Calculated properties

## adsorbed Mo monomer on Cl-modified Rh(111) (¼ ML Cl)
r²SCAN+rVV10 results
remark: this method missed its lab check on metal adatoms; the adatom is metastable, as it's lower once it enters or rearranges the surface; the slab's magnetism may be an artefact; the added element's arrangement is assumed
adsorption energy from the free atom (negative if bound): -5.395 eV

## a single Ru adatom on fcc Co(111)
r²SCAN+rVV10 results
remark: this method missed its lab check on metal adatoms
adsorption energy from the free atom (negative if bound): -5.162 eV

## single Cu adatom on Ta(110) with Ni in a quarter of its top layer
PBEsol results
remark: the same calculation in r2SCAN+rVV10 missed its lab check on metal adatoms; the added element's arrangement is assumed
adsorption energy from the free atom (negative if bound): -3.938 eV

## Ru/Ag(2 ML)/Mo(110) (single adatom, pseudomorphic film)
r²SCAN+rVV10 results
remark: this method missed its lab check on metal adatoms; the added element's arrangement is assumed
adsorption energy from the free atom (negative if bound): -2.947 eV

## single tungsten adatom on one pseudomorphic layer of W on Ru(0001)
r²SCAN+rVV10 results
remark: this method missed its lab check on metal adatoms; the added element's arrangement is assumed
adsorption energy from the free atom (negative if bound): -6.934 eV

## single Cu adatom on Cu(111) with a 3:1 Cu:Mn mixed surface layer
RPBE results
remark: the same calculation in r2SCAN+rVV10 missed its lab check on metal adatoms; the added element's arrangement is assumed
adsorption energy from the free atom (negative if bound): -2.427 eV

## single silver adatom on one pseudomorphic layer of Ag on W(110)
PBEsol results
remark: the same calculation in r2SCAN+rVV10 missed its lab check on metal adatoms; the clean slab's structure differs between functionals; the added element's arrangement is assumed
adsorption energy from the free atom (negative if bound): -2.598 eV

## Au adatom on Pd(111)
r²SCAN+rVV10 results
remark: this method missed its lab check on metal adatoms; the slab's magnetism may be an artefact
adsorption energy from the free atom (negative if bound): -3.272 eV

## individual O adatom on monolayer graphene
rev-vdW-DF2 results
remark: not checked against measurements
adsorption energy from the free atom (negative if bound): -2.152 eV